formula	symmetry	system	method	remark	result
PdSi	Pnma	free-standing 1.38 nm thick (010) film, 8 atomic layers	r²SCAN	not checked against measurements	formation energy per atom relative to the parent bulk crystal at 0 K 0.192 eV per atom; energy relative to bulk, normalised to the nominal surface area (T = 0 K) 1.44 J/m2
Ti<sub>3</sub>AlC(001)/amorphous HfO<sub>2</sub>/Ti<sub>3</sub>AlC(001)	-	O atom (bonded to 4 Hf at 2.04 to 2.56 Å; 3.2 Å from the defect's centre; 4.5 Å into the amorphous HfO2 from the electrode's outer plane) at F on O's site (1.8 Å into the amorphous HfO2 from the electrode's outer plane) in a stack	LAK ΔSCF on r²SCAN geometries	atoms' shifts narrowly missed their lab check; one small model of the interface; the stack's own moments are left out	ΔE<sub>B</sub>(O 1s) relative to the same atom in the defect-free system 0.16 eV
amorphous In-Zn oxide (In:Zn = 2:1)	-	O atom (bonded to 2 In and 2 Zn at 2.05 to 2.15 Å), defect-free, quenched sample 4	r²SCAN with semicore states	such values missed their lab check; a learned potential made the glass	C_Q(¹⁷O) -1.79 MHz
amorphous Ga-Zn-O with Ga:Zn = 5:1	-	O atom (bonded to 3 Ga at 1.82 to 1.93 Å), defect-free, quenched sample 8	LAK on r²SCAN geometries	such values missed their lab check; a learned potential made the glass	C_Q(¹⁷O) 5.07 MHz
fluorine-passivated anatase TiO<sub>2</sub>(101), 5.2 terminal + 5.2 bridging F per nm²	-	O atom (in Cl2MoO2; bonded to Mo) of reacted MoO2Cl2 (turned into Cl2FMoO2 (with F from the slab, on F and Ti)), coverage 0.86 per nm²	r²SCAN ΔSCF on r²SCAN+rVV10 geometries	its lab check passed, but had no case like this; other products may be lower	O 1s core ionization energy (relative to the vacuum level of the surface with no adsorbate, calibrated using one experimental peak) 538.59 eV; ΔBE(O 1s) vs. the substrate peak 1.25 eV; initial-state component of the O 1s binding energy shift with respect to the substrate line 0.94 eV; final-state term of ΔE<sub>B</sub>(O 1s) relative to the substrate peak 0.31 eV
hexagonal La<sub>2</sub>O<sub>3</sub>	P-3m1, #164	pair made of interstitial oxygen and hafnium on the lanthanum site, charge +2, spin 1/2, about C1 symmetry, nucleus: O with 1 O at 1.44 Å, 1 Hf at 2.27 Å and 3 La at 2.46 to 3.14 Å, part of the defect, 4.08 Å from the atom with the most spin	r²SCAN on HSE06 geometries	-	¹⁷O NQCC -17.5 MHz; site spin magnetisation (Voronoi-cell integration) 0.007 electrons
perovskite-type CaTiO<sub>3</sub> in which sodium replaces 1 of the calcium atoms and fluorine replaces 1 of the oxygen atoms in 8 formula units	-	lowest arrangement found, stress-free, space group Pm, pseudocubic axes a ≤ b ≤ c, single domain at 0 K and fixed strain	LDA	the same calculation in r2SCAN+rVV10 missed its lab check; the perovskite cell's tilts and polarity may come from its cation order; functionals disagree over twofold along one direction; the cell is polar, so this may be a frozen ferroelectric's response; r2SCAN+rVV10 overestimates undoped CaTiO3's permittivity	average static dielectric constant 117; total (electronic + ionic) dielectric constant along a 136; b-axis static dielectric constant 134; zero-frequency relative permittivity for E ∥ c 82.2
Hf(NMe2)4 adsorbed on bare diamond(100), with symmetric dimers (2×1)	-	coverage 0.99 per nm², intact	r²SCAN+rVV10	this method missed its lab check; partly dissociated, with a bond stretched by over 18%; at best metastable, as a reacted form is lower in r2SCAN+rVV10	electronic adsorption energy ΔE<sub>ads</sub>, exothermic negative -3.31 eV
amorphous In-Ga-Zn oxide (In:Ga:Zn = 1:3:6)	-	Zn atom (bonded to 4 O and 1 H; to 4 O without the defect; 1.80 Å from the defect) at an O vacancy with one H 2.5 Å away (charge -1; as H on metal; the missing O was bonded to 1 Ga and 2 Zn; the metals nearest to the vacant site are Zn at 1.3 Å, Ga at 1.7 Å, Ga at 2.8 Å, Zn at 2.9 Å and Zn at 3.4 Å)	LAK on r²SCAN geometries	such values missed their lab check; a learned potential made the glass; metals trap two of the electrons, and in HSE06 such forms are almost never as stable as charge +1	⁶⁷Zn quadrupole coupling constant (C_Q) -8.5 MHz
added Al atom in a-GeSe	-	charge +2, mean over cells' lowest sites	r²SCAN	this method missed its lab check; a learned potential made the glass; charge or spin leaves the guest in some cells	distance from Al to its nearest neighbor 2.34 Å
F on O's site in amorphous InGaZnO4 of low density (5.24 g/cm³)	-	at an O site originally bonded to Ga at 1.87 Å, In at 2.11 Å, In at 2.15 Å, Fermi level at the conduction band minimum, against ½F2 and ½O2	HSE06 (relaxed in HSE06)	a learned potential made the glass; not checked against measurements; one site in one model; it settled at another place or with other bonds	defect formation energy E^f[X^q] for q = +1 -0.55 eV
dissociation of adsorbed Ti(CH<sub>3</sub>)Cl<sub>3</sub> into adsorbed Ti(CH<sub>3</sub>)Cl<sub>2</sub> and Cl on the H-covered, Al-terminated Al<sub>3</sub>Ti(110) surface (17.1 H nm⁻²)	-	1.4 nm² cell	harmonic transition-state theory on rev-vdW-DF2	this method missed its lab check on clean surfaces' barriers; the search may have missed a lower arrangement of the layer; may be too fast, as any rise to the separated fragments isn't counted	base-10 logarithm of the forward reaction rate constant in s⁻¹ at 200 °C 10.9; base-10 logarithm of the forward reaction rate constant in s⁻¹ at 300 °C 11.2; base-10 logarithm of the forward reaction rate constant in s⁻¹ at 400 °C 11.3
amorphous In-Ga-Zn-O (In:Ga:Zn = 2:3:1)	-	O atom (bonded to 4 In; 3.68 Å from the defect) at interstitial H (charge -1; as a hydroxyl; nearest metals In at 2.3 Å, Ga at 2.5 Å, Ga at 2.6 Å, Ga at 2.7 Å and Zn at 3.0 Å)	HSE06 on r²SCAN geometries	such values missed their lab check; a learned potential made the glass; metals trap two of the electrons, and in HSE06 such forms are almost never as stable as charge +1; includes a lasting rearrangement of the glass	C_Q(¹⁷O) -1.91 MHz
ZnSe	-	aluminum on the zinc site, charge +1, no free-carrier scattering, 1e20 defects/cm³	PBEsol (partly with r²SCAN force constants) + T-matrix and Boltzmann transport	the same calculation in r2SCAN missed its lab check on dopants that give free carriers; the defect's scattering is probably a little low	lattice thermal conductivity at room temperature with a boundary scattering length of 20 nm 3.52 W/(m·K); lattice thermal conductivity at room temperature with a boundary scattering length of 100 nm 6.96 W/(m·K); lattice thermal conductivity at room temperature with a boundary scattering length of 1000 nm 12.3 W/(m·K)
α-SiO<sub>2</sub> (cristobalite) (101) functionalized with 4.9 NH<sub>2</sub> groups per nm²	-	etch step (*O)SiF3 + H2O(g) → *OH + SiF3(OH)(g) (H2O breaking the last Si-O back bond; once the site has reacted with 2 HF), 1.63 nm² cell	transition-state theory on rev-vdW-DF2//r²SCAN+rVV10	r2SCAN+rVV10 missed its lab check on barriers; the surface is metastable, as it has a lower form	log10 reaction rate (s⁻¹ per free site, from gas, 1 Torr, 25 °C) -8.9; log10 reaction rate (s⁻¹ per free site, from gas, 1 Torr, 250 °C) -4.6; log10 reaction rate (s⁻¹ per free site, from gas, 1 Torr, 600 °C) -2.2; log₁₀ of the surface reaction rate constant k (s⁻¹) from the adsorbed state at 25 °C -4.9; log₁₀ of the surface reaction rate constant k (s⁻¹) from the adsorbed state at 250 °C 2.8; log₁₀ of the surface reaction rate constant k (s⁻¹) from the adsorbed state at 600 °C 6.9
monoclinic HfO<sub>2</sub>	-	pair made of yttrium on the hafnium site and magnesium on the hafnium site, in its lowest form at each charge	HSE06	the pair may not be bound; its two charges lie on unlike sites or axes; not checked against measurements	(-1/-3) charge transition level above the VBM at -1.5% hydrostatic volume change 1.655 eV; (-1/-3) charge transition level above the VBM at +1.5% hydrostatic volume change 1.583 eV; CTL (-1/-3) referenced to the valence band edge, -2% in-plane biaxial strain on (001) 1.731 eV; CTL (-1/-3) referenced to the valence band edge, +2% in-plane biaxial strain on (001) 1.574 eV; defect level E(-1/-3) − E<sub>v</sub>, uniaxially stressed along [100] to -1% strain 1.640 eV; defect level E(-1/-3) − E<sub>v</sub>, uniaxially stressed along [100] to +1% strain 1.599 eV
alpha-Al<sub>2</sub>O<sub>3</sub>	-	copper on the aluminum site, net spin 1 μB at charge -1 and 0 μB at charge -2	DD-r²SCAN	such barriers missed their lab check, and real ones can be far lower	classical thermal barrier for electron capture from the 1D configuration-coordinate model, starting charge state -1 1.05 eV; Marcus barrier for electron capture in charge state -1 0.65 eV
reaction Cu(dmap)2* → Cu(CH<sub>3</sub>N(CH<sub>3</sub>)CH<sub>2</sub>CH(CH<sub>2</sub>)O)(dmap)* + H* on Al-terminated θ-CuAl<sub>2</sub>(001) precovered with 2.7 CH<sub>3</sub>CH(CH<sub>2</sub>)CH<sub>3</sub> per nm²	-	1.83 nm² cell, dmap: 1-dimethylamino-2-propoxide	r²SCAN+rVV10//rev-vdW-DF2	the same calculation in rev-vdW-DF2 missed its lab check on clean surfaces' barriers; the surface itself rearranges; the layer rearranges into a higher form than its reference, and a lower one may exist; the search may have missed a lower arrangement of the layer; it binds differently on the clean surface	coverage-induced shift of the transition-state energy from its clean-surface value, both relative to the gas phase 0.44 eV
interstitial C defect in the near-interface region of a SiO<sub>2</sub>/4H-SiC(1-100) stack	-	0.6 Å into the amorphous SiO2 from interface 2, bonded to 1 O + 1 Si at charge +2, bonded to 3 Si at charge -2, Fermi level at the VBM of 4H-SiC, against graphite	HISS	one site in one model; includes a wider rearrangement of the stack; not checked against measurements	E^f (q = -1) 7.73 eV
wurtzite ZnO containing 8.33 at.% cadmium relative to total cations	-	(0001) film at -3% biaxial strain, one quasi-random Zn44Cd4O48 cell, single domain	r²SCAN+rVV10	-	clamped-ion piezoelectric constant e33 -0.73 C m⁻²; internal-strain term of e33 1.75 C m⁻²; clamped-ion elastic stiffness C33 356 GPa
beta-Ga<sub>2</sub>O<sub>3</sub>	C2/m, #12	pair made of a vacancy on the gallium sublattice and nitrogen on the oxygen site, on the Ga site with 4 O neighbours at a mean 1.84 Å and the O site with 3 Ga neighbours at a mean 1.87 Å, net spin 1 μB at charge -1 and 0 μB at charge -2, in a metastable form at charge -1	DD-r²SCAN	one charge is never the lowest (negative U)	transition level ε(-1/-2) measured from the VBM 3.05 eV; transition level ε(-1/-2) measured down from the CBM 2.49 eV
Sb on Si's site near the interface of SiO2 on Si0.75Ge0.25(001) strained to Si	-	1.7 Å into the amorphous SiO2 from interface 1, at a site bonded to 4 O	HSE06	one site in one model; includes a wider rearrangement of the stack; this method missed its lab check	0/-1 CTL referenced to the VBM of amorphous SiO<sub>2</sub> 4.52 eV; trap depth below the conduction band of amorphous SiO<sub>2</sub>, 0/-1 transition 2.95 eV
SiH<sub>2</sub>I<sub>2</sub> surface species on the silicon termination of C54-TiSi<sub>2</sub>(111) with CH<sub>3</sub>CH(CH<sub>3</sub>)O preadsorbed at an areal density of 4.4 nm⁻²	-	1.36 nm² cell	optB88-vdW//rev-vdW-DF2	the same calculation in rev-vdW-DF2 missed its lab check on clean surfaces; the surface itself rearranges; the layer rearranges into a lower form than its reference; an adsorbed state may be short-lived; a pose with a barely broken bond is lower; it may split as it lands; the search may have missed a lower arrangement of the layer; it binds differently on the clean surface	adsorption energy relative to that on the clean surface (positive = destabilized) 0.09 eV
surface reaction SiHCl<sub>3</sub>* → SiCl<sub>3</sub>* + H* over NiSi(111) (Ni/Si termination) at a Me-amd coverage of 1.9 per nm²	-	1.54 nm² cell, Me-amd: N,N'-dimethylacetamidinate	harmonic transition-state theory on r²SCAN+rVV10//rev-vdW-DF2	the same calculation in rev-vdW-DF2 missed its lab check on clean surfaces' barriers; the layer rearranges into a higher form than its reference, and a lower one may exist; the search may have missed a lower arrangement of the layer; may be too fast, as any rise to the separated fragments isn't counted	base-10 logarithm of the forward reaction rate constant in s⁻¹ at 200 °C 5.7; base-10 logarithm of the forward reaction rate constant in s⁻¹ at 300 °C 6.8; base-10 logarithm of the forward reaction rate constant in s⁻¹ at 400 °C 7.5
amorphous In-Ga-O with In:Ga = 1:2	-	O atom (bonded to 1 In and 2 Ga; to 1 In and 3 Ga without the defect; 3.16 Å from the defect) at an O vacancy holding two H (charge +2; as one H on metal and a hydroxyl; the missing O was bonded to 2 Ga; nearest metals Ga at 1.8 Å, Ga at 2.0 Å, Ga at 2.7 Å, In at 3.3 Å and In at 3.5 Å)	HSE06 on r²SCAN geometries	such values missed their lab check; a learned potential made the glass	C_Q(¹⁷O) 3.76 MHz
intermediate of the gas-phase ligand exchange Ta((CH3)3CN)(N(CH3)2)3 + Al(CH3)2Cl → Ta((CH3)3CN)(N(CH3)2)2Cl + Al(N(CH3)2)(CH3)2	-	singlet, with both the old and the new bonds	ωB97X-D3(BJ)	-	entropy minus the summed entropies of the isolated reactants, all at 1 bar and 298 K -211.7 J/(mol K); q<sub>Hirshfeld</sub> (first reactant fragment) 0.12 e
short-circuited TaN(111)/Al<sub>0.86</sub>B<sub>0.14</sub>N(0001)/TaN(111) capacitor with a wurtzite film and Ta-terminated electrodes	-	8 cation planes thick, ordered alloy with zigzag chains of the rarer cation, rock-salt TaN strained to fit the film, single domain	LDA on r²SCAN+rVV10 geometries	the same calculation in r2SCAN+rVV10 missed its lab check; an interface reacted; includes any change in the interface's bonding	n-type Schottky barrier for P away from the electrode relative to P toward it -0.07 eV
Cu<sub>2</sub>O	Pn-3m, #224	iridium on the copper site	r²SCAN	this charge state isn't settled	shortest Ir–O bond length, q = +1 2.02 Å; displacement of Ir from the lattice site in charge state +1 0.01 Å; shortest Ir–O bond length, q = -2 2.05 Å; displacement of Ir from the lattice site in charge state -2 0.06 Å
amorphous In-Ga-O with In:Ga = 2:1	-	In atom (bonded to 5 O; 3.69 Å from the defect) at interstitial H (charge -1; as H on metal; nearest metals In at 1.8 Å, In at 1.8 Å, Ga at 3.0 Å, Ga at 3.1 Å and In at 3.3 Å)	LAK on r²SCAN geometries	such values missed their lab check, which had only other elements; a learned potential made the glass; usually not the lowest form at this charge	quadrupole coupling constant C_Q of ¹¹⁵In 172 MHz
polar Pca2₁ phase of HfO<sub>2</sub> with 3.12 cat.% Mg and 3.12 cat.% W	-	stress-free, one quasi-random Hf30MgWO64 cell, uniform polarization reversal with oxygen crossing the cation planes, through Pbcm	HSE06 on r²SCAN+rVV10 geometries	-	calculated electronic band gap (at the transition state) 3.72 eV
orthorhombic Hf0.5Zr0.5O2(100) on amorphous SiO2	-	O atom (bonded to 1 Si at 1.65 Å, 1 Zr at 2.07 Å and 1 Hf at 2.47 Å; 3.6 Å from the defect's centre; at the interface) at an O vacancy with added 2 H (charge +2; 0.7 Å into the amorphous SiO2 from the interface) in a stack	HSE06 ΔSCF	atoms' shifts narrowly missed their lab check; one small model of the interface; the alloy is an ordered stand-in; includes a wider rearrangement of the stack	ΔE<sub>B</sub>(O 1s) relative to the same atom in the defect-free system 0.69 eV
ordered Mg<sub>0.125</sub>Zn<sub>0.875</sub>Se	F-43m, #216	hydrogen interstitial defect, an ordered alloy	DD-RSH-CAM	a lower state may be missing; this method missed its lab check	highest stable charge q 1 e; q<sub>min</sub> (lowest stable charge state) -1 e